Computed values

HSE12s gives InAl2B3N6 (Cm) a computed largest energy gap near the Fermi level of 2.955 eV and a computed HOMO-LUMO gap of 2.955 eV.
LAK predicts that the gallium aluminum arsenide GaAl3As4 (I-42m) has a computed largest energy gap near the Fermi level of 2.138 eV and a computed HOMO-LUMO gap of 2.138 eV. Experiment gives Ga0.25Al0.75As (alloy, F-43m) a band gap of 2.0 eV (300 K, indirect, Schottky barrier photoresponse).